[SevenNet-0+D3(BJ) (machine-learned potential)] PNO2F6 (Cmmm), at 1 GPa (remark: without LO-TO splitting): top optical phonon = 2464 cm-1